selenium disulfide (No. 5)
functional: PBE+D3(BJ)
mean distance from S to its 2 nearest neighbours: 2.168 Å

Tl2Ga2Se2TeS (No. 42)
functional: GGA-PBEsol
remark: doubtful
mean distance from S to its 2 nearest neighbours: 2.309 Å

W2MoS3O6 (No. 65)
functional: GGA-PBEsol
mean distance from S to its 2 nearest neighbours: 2.278 Å